Simulation summary

We ran MS2 on AlCu₂CaS₄ (space group I4̄2m, No. 121) (on the lattice of CaAg2AlS4) (remark: doubtful: the average over energy may be far from the value at the Fermi level itself, and can even change the other way) and found that its density of states within about 0.2 eV of the Fermi energy is 0.362 states/eV per atom. When InAl3P2Bi2 (space group Cmm2) is calculated with GGA-PBEsol, the density of states within about 0.2 eV of the Fermi energy is 0.054 states/eV per atom, the arithmetic mean of the Voigt and Reuss shear moduli is 26.99 GPa, the Young's modulus E in the Hill approximation is 69.89 GPa, the Poisson's ratio (Hill) is 0.295, the aggregate compressional wave velocity V_P is 4.211 km/s and the polycrystalline shear wave velocity is 2.271 km/s.